First-principles data

Formula	System	Functional	Remark	Lower limit of lg(r_WC(0001)/r_SiOCH) at 150 °C	Upper limit of the common logarithm of the ratio of the uptake rate on the (0001) surface of WC to that on SiOCH at 150 °C
bare WC(0001), ending in W versus methylated amorphous SiO2 (a model of SiOCH), with 2.8 Si-CH3 and 1.4 OH per nm²	initial uptake of bis(ethylcyclopentadienyl)ruthenium after the inhibitor aniline (100 Pa; a layer with a one-molecule gap in each cell wherever it stays), precursor gas at 10 Pa	transition-state theory on rev-vdW-DF2//r2SCAN+rVV10 (no better than guessing on published processes)	this method missed its lab check on sticking probabilities; first steps on ideal surfaces, not a film's selectivity; one patch of a glass that a learned potential made; the limits are for a further step that takes 1 s or no time; the slab may have a lower form; this approach missed its lab check on selectivity; uptake on SiOCH is rough; uptake on WC(0001) may be too high	19.1	22.0